DFT results

| formula | case | theory | remark | integrated IR absorption intensity per cell, summed over both in-plane polarisations [km/mol] |
|---|---|---|---|---|
| SiO2(101) (α-cristobalite, 4.9 single silanols/nm²) | band of the O-H stretch of hydrogen-bonded OH bonded to Si (one mode per cell) at the reacting site after the step O-Hf(C5H5)(NMe2)(OH)* + H2O → O-Hf(C5H5)(OH)2* + HNMe2 (earlier: HfCp(NMe2)3 binds at O-H and loses NMe2 as HNMe2, then H2O replaces the grafted group's NMe2 with OH, releasing HNMe2), 1.6 nm² per periodic cell | PBEsol | not checked against measurements; the product may have lower forms; rough, from few k-points | 1700 |